Relaxed structures from a DFT study of Ti on Al's site in Ga3AlAs4 (P-43m)

They can include metastable forms and reference structures, such as a clean host or a free molecule. Learned potentials proposed many of the starting structures, and made any amorphous part.

A periodic cell (Al5As24Ga18Ti, net moment 1 μB), relaxed in DD-RSH-CAM:
48
Lattice="-5.6712 -5.6712 5.6712 -5.6712 5.6712 5.6712 -5.6712 0 -11.3425" pbc="T T T"
As -7.064 1.4 -7.1
Ga -8.478 -2.797 -5.673
Al -5.652 0.006 -5.68
Ga -8.487 2.803 -5.679
As -7.06 -1.389 -4.256
As -9.924 1.408 -4.255
As -9.891 -4.18 -4.228
Ga -11.339 -2.8 -2.816
Ga -5.668 -2.83 -2.837
Ga -8.504 0.001 -2.835
Ga -2.84 0.007 -2.84
Ga -11.343 2.806 -2.815
As -7.087 -4.248 -1.413
As -9.928 -1.389 -1.393
As -4.251 -1.418 -1.416
As -12.765 1.4 -1.395
As -7.085 1.42 -1.421
As -9.924 4.254 -1.421
Ga -8.508 -2.829 -0.003
Al -11.348 0.005 0.021
Al -5.668 0.005 -0.021
Ga -8.507 2.837 -0.003
As -9.928 -4.248 1.41
As -12.765 -1.419 1.414
As -7.088 -1.39 1.39
As -9.929 1.42 1.417
As -4.25 1.402 1.393
As -7.092 4.253 1.419
Ga -11.347 -2.83 2.833
Ga -5.675 -2.8 2.812
Ga -14.175 0.007 2.836
Ga -8.511 0 2.832
Ga -2.837 -0.009 2.833
Ga -5.671 2.809 2.814
As -7.121 -4.182 4.225
As -4.236 4.192 4.238
As -9.954 -1.388 4.254
As -4.259 -1.405 4.258
As -7.089 1.408 4.251
Ti -5.678 -5.658 5.679
Ga -8.536 -2.799 5.666
Al -11.365 0.005 5.679
Al -5.673 0.005 5.671
Ga -8.531 2.8 5.673
As -7.087 -1.404 7.083
As -9.952 1.398 7.099
As -7.117 4.183 7.11
Ga -8.509 -0.008 8.509

A periodic cell (Al5As24Ga18Ti, charge -1, net moment 2 μB), relaxed in DD-RSH-CAM:
48
Lattice="-5.6712 -5.6712 5.6712 -5.6712 5.6712 5.6712 -5.6712 0 -11.3425" pbc="T T T"
As -7.065 1.391 -7.109
Al -5.653 0.002 -5.697
Ga -8.489 2.808 -5.71
Ga -8.491 -2.813 -5.647
As -7.059 -1.382 -4.259
As -9.929 1.423 -4.259
As -9.866 -4.188 -4.194
Ga -2.851 0.03 -2.856
Ga -11.319 -2.811 -2.824
Ga -5.671 -2.822 -2.83
Ga -14.164 -0.035 -2.843
Ga -8.514 0.007 -2.843
Ga -11.374 2.808 -2.813
As -7.073 -4.243 -1.389
As -9.937 -1.377 -1.388
As -4.241 -1.419 -1.421
As -12.768 1.39 -1.384
As -7.086 1.425 -1.428
As -9.919 4.248 -1.428
Ga -8.508 -2.814 -0.002
Al -11.355 0.006 0.035
Al -5.663 0.006 -0.036
Ga -8.508 2.84 -0.002
As -9.942 -4.242 1.387
As -12.775 -1.421 1.418
As -7.081 -1.376 1.386
As -9.929 1.424 1.425
As -4.247 1.39 1.382
As -7.096 4.247 1.425
Ga -11.345 -2.822 2.827
Ga -5.696 -2.81 2.819
Ga -8.502 0.008 2.841
Ga -2.853 -0.034 2.841
Ga -5.64 2.81 2.812
Ga -14.164 0.03 2.851
As -7.148 -4.188 4.19
As -4.206 4.191 4.202
As -9.955 -1.382 4.258
As -4.272 -1.415 4.273
As -7.084 1.423 4.257
Ga -8.523 -2.814 5.643
Ti -5.677 -5.663 5.674
Al -11.362 0.003 5.696
Al -5.672 0.007 5.67
Ga -8.528 2.806 5.704
As -7.071 -1.414 7.066
As -9.95 1.391 7.109
As -7.144 4.184 7.144

A periodic cell (Al5As24Ga18Ti, charge -3), relaxed in DD-RSH-CAM:
48
Lattice="-5.6712 -5.6712 5.6712 -5.6712 5.6712 5.6712 -5.6712 0 -11.3425" pbc="T T T"
As -7.077 1.386 -7.117
Al -5.665 0.009 -5.698
Ga -8.482 2.817 -5.71
Ga -8.495 -2.829 -5.643
As -12.726 -1.434 -4.283
As -7.069 -1.375 -4.263
As -9.937 1.434 -4.266
As -9.864 -4.216 -4.195
Ga -14.147 -0.048 -2.853
Ga -2.861 0.03 -2.866
Ga -11.306 -2.829 -2.824
Ga -5.678 -2.814 -2.833
Ga -8.513 0.027 -2.849
Ga -11.374 2.819 -2.811
As -7.065 -4.234 -1.38
As -9.928 -1.372 -1.399
As -4.247 -1.415 -1.418
As -12.763 1.384 -1.388
As -7.079 1.429 -1.425
As -9.924 4.257 -1.421
Ga -8.505 -2.802 -0.002
Al -11.347 0.002 0.03
Al -5.665 0.007 -0.028
Ga -8.51 2.84 -0.005
As -9.949 -4.236 1.374
As -12.765 -1.417 1.417
As -7.082 -1.37 1.396
As -9.934 1.431 1.424
As -4.247 1.389 1.387
As -7.095 4.253 1.418
As -1.485 -1.481 1.478
Ga -11.336 -2.82 2.828
Ga -5.702 -2.825 2.822
Ga -8.498 0.028 2.842
Ga -5.641 2.821 2.811
Ga -2.871 -0.052 2.851
Ga -14.151 0.028 2.861
As -7.15 -4.209 4.19
As -9.948 -1.373 4.255
As -4.29 -1.433 4.289
As -7.08 1.435 4.265
Ga -8.519 -2.821 5.636
Al -11.355 0.004 5.695
Al -5.675 -0.001 5.673
Ga -8.539 2.811 5.706
Ti -5.68 5.662 5.675
As -9.946 1.382 7.114
As -9.868 -1.47 9.868

A periodic cell (Al5As24Ga18Ti, charge -2, net moment 3 μB), relaxed in DD-RSH-CAM:
48
Lattice="-5.6712 -5.6712 5.6712 -5.6712 5.6712 5.6712 -5.6712 0 -11.3425" pbc="T T T"
As -7.056 1.388 -7.111
Al -5.648 0 -5.686
Ga -8.484 2.8 -5.714
Ti -11.348 5.643 -5.663
Ga -8.502 -2.823 -5.65
As -7.069 -1.378 -4.266
As -9.934 1.429 -4.26
As -9.871 -4.208 -4.206
Ga -2.855 0.031 -2.857
Ga -11.311 -2.825 -2.836
Ga -5.668 -2.797 -2.833
Ga -14.16 -0.022 -2.848
Ga -8.51 0.013 -2.843
Ga -11.381 2.8 -2.808
As -7.071 -4.231 -1.397
As -9.937 -1.372 -1.399
As -4.237 -1.413 -1.41
As -12.768 1.383 -1.374
As -7.083 1.432 -1.429
As -9.928 4.255 -1.432
Ga -8.503 -2.787 -0.005
Al -11.344 -0.001 0.04
Al -5.671 0.004 -0.037
Ga -8.507 2.861 -0.006
As -9.938 -4.231 1.385
As -12.775 -1.418 1.412
As -7.074 -1.374 1.398
As -9.927 1.435 1.421
As -4.245 1.387 1.378
As -7.093 4.253 1.429
Ga -11.341 -2.802 2.827
Ga -5.699 -2.829 2.834
Ga -8.505 0.014 2.835
Ga -2.858 -0.024 2.848
Ga -5.636 2.803 2.809
Ga -14.159 0.028 2.853
As -7.14 -4.21 4.206
As -4.193 4.187 4.191
As -9.947 -1.376 4.26
As -4.282 -1.418 4.279
As -7.084 1.428 4.259
Ga -8.514 -2.822 5.64
Al -11.372 -0.002 5.684
Al -5.676 0.009 5.674
Ga -8.537 2.793 5.709
As -7.067 -1.421 7.065
As -9.964 1.382 7.109
As -7.16 4.177 7.154
